Computed values

Cd1 Mg3 Te4 [P-43m, #215], substitutional molybdenum impurity at the cadmium site, alloy with ordered site occupancies
functional: r²SCAN+rVV10
nearest-neighbour distance d_NN of Mo (neighbour: Te), charge +1: 2.73 angstrom
off-center distance of the Mo dopant, charge state +1: 0.14 angstrom
nearest-neighbour distance d_NN of Mo (neighbour: Te), charge -1: 2.86 angstrom
off-center distance of the Mo dopant, charge state -1: 0.02 angstrom